First-principles data

Crystal & Space group & System & Theory & Average volume per atom [A^3/atom] \\
\hline
ZnSiPSb & #25 & - & PBEsol & 22.6 \\
GaAlPSb & #156 & - & PBE & 25.5 \\
Sc3Ti2N3O4 & Immm & - & SevenNet-l3i5 (machine-learned potential) & 11.3 \\
Ge$_{2}$Si & #63 & - & r2SCAN & 21.9 \\
SrPbTi$_{2}$O$_{6}$ & #25 & +1.2% uniaxial strain along [010] & PBE & 13.8 \\
HfTiSiGe & Pmmm & - & PBE & 16.9 \\
ZrWMo$_{2}$Si$_{4}$ & #25 & - & PET-OMat-S (machine-learned potential) & 15.9 \\
TaP & P-6m2 & - & r2SCAN & 15.8 \\